First-principles data

missing O atom near the interface of amorphous La<sub>2</sub>O<sub>3</sub> with amorphous SiO<sub>2</sub>, d = 6.1 Å from interface 1 into a-La<sub>2</sub>O<sub>3</sub>, local coordination 4 × La / hybrid DFT (HSE06) (remark: one site in one model; a metastable level; the glass itself may hold the carrier; includes a wider rearrangement of the stack; not converged with the cell's size; this method missed its lab check) / (+1/-1) charge transition level above the a-La<sub>2</sub>O<sub>3</sub> VBM 3.94 eV